Simulation summary

GaInZnO4 (space group #160), phosphorus dopant on a gallium site, ordered model, charge +2 by DFT (r2SCAN) -> minimum principal value of the onsite force-constant tensor Φii of the phosphorus atom 17.8 eV/Å², on-site IFC of P (intermediate axis) 50.9 eV/Å², maximum principal value of the onsite force-constant tensor Φii of the phosphorus atom 50.9 eV/Å²